Simulation summary

At the r²SCAN+rVV10 level, a Hf atom (in Cl3Hf; bonded to 3 Cl, and to O of the surface) of the adsorbed product of the step O-H* + HfCl4 → O-HfCl3* + HCl on silylated SiO2 (α-cristobalite, (101) face) with 2.4 –OSi(CH₃)₃ and 2.4 residual OH per nm² (surface coverage 0.61 nm⁻²) (remark: one of several forms of this termination; the product may have lower forms) shows a shortest bond length Hf-Cl of 2.30 Å, a longest bond length Hf-Cl of 2.34 Å, a bond length Hf-O (to the surface) of 1.91 Å and a height above the adsorbate-free surface's top heavy atom of -1.6 Å.
At the transition-state theory on HSE06-D3(BJ)//r²SCAN+rVV10 with a ωB97M-V cluster correction level, the etch step (*Si)3SiCl + MeOH(g) → (*Si)3Si(OCH3) + HCl(g) (MeOH replacing Cl) on Si(111), with one Cl on each top Si atom (1.15 nm² cell) (remark: r2SCAN+rVV10 missed its lab check on barriers) shows a log10 of the rate of crossing the barrier in s⁻¹ (from the gas at 1 Torr, per free site, 25 °C) of -26.2, a log10 of the rate of crossing the barrier in s⁻¹ (from the gas at 1 Torr, per free site, 250 °C) of -14.7, a log10 of the rate of crossing the barrier in s⁻¹ (from the gas at 1 Torr, per free site, 600 °C) of -8.4, a log10 of the rate constant of crossing the barrier in s⁻¹ (from the adsorbed state, 25 °C) of -18.1 and a log10 of the rate constant of crossing the barrier in s⁻¹ (from the adsorbed state, 250 °C) of -5.8.
At the DFT-r2SCAN level, F at the (11-22)[1-100] symmetric tilt grain boundary in hcp Ru (substituting for Ru 1.5 Å from the boundary plane, one solute atom per 0.95 nm²) (remark: this method missed its lab check) shows a segregation energy from a substitutional site in bulk Ru (negative if bound) of -0.21 eV.
According to ωB97M-V//ωB97X-D3(BJ), the fragmentation of gaseous VOBr2⁺ to VBr2⁺ and a neutral O atom (remark: not checked against measurements; unsure, as CCSD(T) disagrees) has a dissociation energy at 0 K of 4.59 eV.
At the ωB97M-V//ωB97X-D3(BJ) level, the gas-phase dissociative ionization e⁻ + RuCpMe(CO) → RuCpMe⁺ + CO + 2 e⁻ (remark: not checked against measurements) shows a thermochemical threshold energy at 0 K of 8.66 eV.
According to rev-vdW-DF2//r²SCAN+rVV10, ClF3 adsorbed on fluorinated monoclinic ZrO2(-111), with 18.0 F per nm² (coverage 0.75 per nm², intact) (remark: not checked against measurements; partly dissociated, with a bond stretched by over 18%; the surface is metastable, as it has a lower form; a bond of the surface opens) has an adsorption energy (negative if bound) of -0.72 eV.
According to RPBE, a single Co adatom on Cu(111) (unreacted with the surface) (remark: the same calculation in r2SCAN+rVV10 missed its lab check) has a binding energy against the free atom (positive if bound) of 2.40 eV.
At the RPBE on rescaled r²SCAN geometries level, a freestanding NW (wire axis ∥ [111], D = 1.47 nm) of Au (gold) in Fm-3m (periodic cell of 69 atoms, current parallel to the wire, at 300 K) (remark: not checked against measurements; the k-mesh may miscount a channel) shows a ballistic conductance of 12.1 G₀, a ballistic conductance per cross-sectional area of 0.535 ×10¹⁵ S/m², a ratio to the bulk's ballistic conductance per area of 0.654 and a ratio to the bulk's conductivity (at the same constant relaxation time) of 0.405.
According to LAK on r²SCAN geometries, InP (F-43m) with Ge on 6.25% of the P sites (1.2×10²¹ cm⁻³) (periodic array of neutral dopants, at the undoped r2SCAN+rVV10 lattice, no spin-orbit coupling) (remark: not checked against measurements) has a Fermi level below the valence band edge (undoped host with as many holes in jellium) of 0.256 eV.
At the DFT-r2SCAN level, Ta (elemental tantalum) in Im-3m ([111] tensile test at a constant confining pressure of 4 GPa, other stresses relaxed, stress and strain measured from the hydrostatically compressed state) (remark: the structure may change to another form before the highest stress) shows a transverse strain (along [1-10], at 9.4% tensile strain) of -3.2 %, a transverse strain (along [1-10], at 10% tensile strain) of -3.4 %, a transverse strain (along [1-10], at 12.5% tensile strain) of -4.2 %, a transverse strain (along [1-10], at 15% tensile strain) of -4.8 %, a transverse strain (along [1-10], at 17.5% tensile strain) of -5.3 % and a transverse strain (along [1-10], at 20% tensile strain) of -5.8 %.
At the B2GP-PLYP-D3(BJ)//ωB97X-D3(BJ) level, the gas-phase dissociative ionization e⁻ + NiF(dmap) → Ni(dmap)⁺ + F + 2 e⁻ (dmap: 1-dimethylamino-2-propoxo) (remark: not checked against measurements) shows a thermochemical threshold energy at 0 K of 11.74 eV.
According to PBEsol ΔSCF on HSE06 geometries, an added F atom (bonded to 1 Si at 1.63 Å and 1 Hf at 2.33 Å with an angle of 125°; 0.1 Å into the amorphous HfO2 from the interface) at an O vacancy with added F (charge +1; 0.1 Å into the amorphous HfO2 from the interface) in a stack of amorphous HfO2 on amorphous SiO2 (remark: atoms' shifts narrowly missed their lab check; one small model of the interface) has a core-level F 1s binding energy (from the valence band maximum of amorphous HfO2, calibrated to one measured line) of 686.18 eV.
According to DFT-r2SCAN, a Zn atom (neighbours O at 1.93, 1.96, 1.97 and 2.09 Å; nearest metal In at 3.00 Å; 2.29 Å from the defect) at interstitial H (charge +1; as a hydroxyl; nearest metals Zn at 2.3 Å, Ga at 2.4 Å, Zn at 2.8 Å, Zn at 2.9 Å and Zn at 3.1 Å) in low-density a-InGaZnO4 (ρ = 5.53 g/cm³) (remark: such values missed their lab check; a learned potential made the glass) has a quadrupole coupling C_Q of ⁶⁷Zn of 25.2 MHz and a field-gradient asymmetry η of 0.74.
According to r²SCAN-D4//ωB97X-D3(BJ), the gas-phase dissociative ionization e⁻ + RuCpEt(CO) → RuCp(CO) + C2H5⁺ + 2 e⁻ (remark: not checked against measurements) has a thermochemical threshold energy at 0 K of 11.14 eV.
At the r²SCAN+rVV10 level, Ga2Se3 (monolayer, structure type α-In2Se3) (in a form with sixfold metals and the middle anion centred (AbCaB), on its own relaxed lattice) (remark: not checked against measurements) shows an energy relative to the polar form of 420.46 meV per 5-atom cell.
According to DFT-r2SCAN, an extra Ga atom in amorphous InGaZnO4 (charge +3, Fermi level at mid-gap, mean over cells' lowest sites) (remark: not checked against measurements; a learned potential made the glass) has a solution energy (against bulk Ga) of -3.95 eV and a solution energy (against a free Ga atom) of -6.79 eV.
According to ωB97M-V//ωB97X-D3(BJ), the gas-phase oxidative addition of Si2H6 to MoBr4 to form Mo(SiH3)2Br4 (remark: this method missed its lab check on transition metals' reaction enthalpies) has a reaction enthalpy at 298 K of 110.8 kJ/mol, a Gibbs energy of reaction at 100 °C and 1 bar of 178.8 kJ/mol, a Gibbs energy of reaction at 200 °C and 1 bar of 196.6 kJ/mol, a Gibbs energy of reaction at 300 °C and 1 bar of 214.2 kJ/mol and a Gibbs energy of reaction at 400 °C and 1 bar of 231.5 kJ/mol.
According to HSE06 on r²SCAN+rVV10 geometries, w-GaN:La with La at 4.17% of cation sites (zero external stress, random alloy modelled by one Ga46La2N48 SQS) (remark: this method missed its lab check) has a calculated band gap (counting any defect levels) of 3.1 eV.
At the ωB97M-V/SMD//B3LYP-D4 level, the first transition state in the aqueous cleavage of the Si-Ge bond of Si(GeH3)(OH)2-GeH3 (a cluster model of SiGe) by F⁻ with NH4⁺ (3 further explicit waters, etchant at 1 mol/L, its parts already together, associative path; at this point: Si-F forms) shows a Si-Ge Wiberg bond order (bond to the leaving group) of 0.83, an intrinsic atomic orbital charge on the central Si of 1.22 e, an intrinsic atomic orbital charge on the leaving Ge of 0.08 e and a Si-F Wiberg bond order (forming bond) of 0.23.
At the r²SCAN on HSE06 geometries level, the Va_O-Al_Hf associate in HfZrO4 (hafnium zirconate) in Pc (polar orthorhombic phase, Hf and Zr in alternate (001) planes, charge 0, spin 1/2, on the O site with 2 Hf and 2 Zr at a mean 2.19 Å, about C1 symmetry, nucleus: O with 2 Zr at 2.04 to 2.12 Å and 1 Hf at 2.14 Å, 5.13 Å from the atom with the most spin) (remark: in a test radical the isotropic part was over 25% off the all-electron value) shows an isotropic ¹⁷O hyperfine coupling a of -10.3 MHz and an axial ¹⁷O hyperfine coupling b (A∥ = a + 2b) of -1.87 MHz.
According to r²SCAN+rVV10, the reaction Si-N + H2S → Si-SH + H-N of one molecule with one Si-N bond in amorphous Si3N4 (at one 1.65 Å bond picked as typical, with the attacked Si bonded to 4 N, and the leaving N to 2 Si at an angle of 129° to the bond, in the product) (remark: a learned potential made the glass; other bonds change too; the attacked bond doesn't fully break) has a distance from the attacked Si to the leaving N of 1.73 Å, a distance from the attacked Si to the molecule's S of 2.19 Å, a distance from the molecule's S to the transferred H of 2.36 Å and a distance from the leaving N to the transferred H of 1.01 Å.
At the r²SCAN+rVV10 level, near-interfacial V_O in model 2 of an amorphous SiO2/InGaZnO4 bilayer, both layers amorphous (5.4 Å into the amorphous SiO2 from interface 1, total charge 0, reaction: Si-Si + H2O → Si-OH + H-Si) (remark: one path at one site in one model; may include a change elsewhere in the stack; not checked against measurements) shows an energy of the initial state relative to the neutral site alone and H2O in the gas of -0.78 eV, an energy of the transition state relative to the neutral site alone and H2O in the gas of 1.66 eV and an energy of the final state relative to the neutral site alone and H2O in the gas of -0.80 eV.
According to PBEsol + Landauer transport, the bcc W(110) / 3.5 F atoms per nm² / bcc W(110) junction (listed from the bottom up, close-packed rows parallel) (remark: the same calculation in r2SCAN missed its lab check on sharp joins of pure metals; an idealized interface) has a specific resistance of 0.638 fΩ m², a mean electron reflection probability of 36.2 % and a Landauer conductance per area of 0.5677 ×10¹⁵ S/m².
According to PBEsol ΔSCF on r²SCAN geometries, a vacancy of O next to interstitial H in alpha-quartz GeO2 in P3121 (charge +1, atom: Ge with 3 O at 1.74 to 1.95 Å and 1 Ge at 2.50 Å, 1.3 Å from the defect) (remark: such values missed their lab check) has a core-level Ge 2p binding-energy shift (relative to the perfect crystal) of 0.82 eV.
At the RPBE//r²SCAN+rVV10 level, the reaction CH3* + H* → CH4(g) (recombinative desorption) at two bonded surface atoms (Ga-CH3 and N-H) on otherwise clean (10-10) surface of GaN subjected to −3.0% strain in the surface plane (A = 1.24 nm² per surface cell) (remark: r2SCAN+rVV10 missed its lab check on barriers) shows an activation barrier of 2.43 eV and a reverse barrier (from the adsorbed products) of 1.15 eV.
According to ωB97M-V//ωB97X-D3(BJ), the gas-phase dissociation Ru(C4H6)(CO)2 → Ru(CO)2 + 1,3-C4H6 (ligand: butadiene) (remark: not checked against measurements) has a bond dissociation energy at 0 K of 2.69 eV.
At the r²SCAN ΔSCF on r²SCAN+rVV10 geometries level, a C atom (bonded to H and 2 C; one of 4 alike) of intact adsorbed RuCp2 on bare C54-phase TiSi2(001) (surface coverage 0.64 nm⁻²) (remark: not checked against measurements; the thin slab distorts; the surface is metastable, as it has a lower form; partly dissociated, with a bond stretched by over 18%) shows an initial-state part of the C 1s shift (relative to C bonded to H, 2 C and Ru in gaseous RuCp2, after adding the adsorbate-free surface's work function) of -0.31 eV.
According to r²SCAN+rVV10 on rescaled rev-vdW-DF2 geometries, Pt substituting for one Mo atom at a depth of 4.6 Å in Mo(100) (remark: the same calculation in rev-vdW-DF2 missed its lab check on pure metals) has a substitution energy (Pt taken from solid Pt, Mo returned to solid Mo) of 0.16 eV.
At the DFT-r2SCAN level, CaGa in Cmcm (r2SCAN structure, axes a < c < b) (remark: the lattice has imaginary phonons at 295 K in one or more functionals) shows a ballistic conductance per area (across the (001) plane) of 0.287 ×10¹⁵ S/m², a ballistic conductance per area (across the (100) plane) of 0.611 ×10¹⁵ S/m², a ballistic conductance per area (across the (010) plane) of 0.200 ×10¹⁵ S/m², a ballistic conductance per area (across the (110) plane) of 0.586 ×10¹⁵ S/m², a ballistic conductance per area (across the (101) plane) of 0.486 ×10¹⁵ S/m² and a ballistic conductance per area (across the (011) plane) of 0.297 ×10¹⁵ S/m².
According to rev-vdW-DF2, the elementary step SiClCH3* → CH3* + SiCl* on Ni-terminated δ-phase Ni2Si(100) (b < a < c setting) (remark: this method missed its lab check) has an activation barrier from the adsorbed reactant of 0.79 eV.
At the DFT-r2SCAN level, an O atom (bonded to 1 In and 3 Zn; 3.73 Å from the defect) at interstitial H (charge +1; as a hydroxyl; nearest metals Ga at 2.3 Å, Zn at 2.5 Å, In at 2.5 Å, Ga at 2.6 Å and Zn at 2.9 Å) in amorphous phase of In-Ga-Zn-O with 2:1:2 cation stoichiometry (remark: such values missed their lab check; a learned potential made the glass) shows a quadrupole coupling C_Q of ¹⁷O of 1.52 MHz and a field-gradient asymmetry η of 0.73.
According to r²SCAN+rVV10//rev-vdW-DF2, the reaction Ti(N(CH3)2)2(NH3)* → Ti(N(CH3)2)(NH3)* + N(CH3)2* on N/Ti-terminated TiN(100) (remark: the same calculation in rev-vdW-DF2 missed its lab check; a lower path, on which other bonds change too, may exist) has an activation barrier from the adsorbed reactant of 1.78 eV.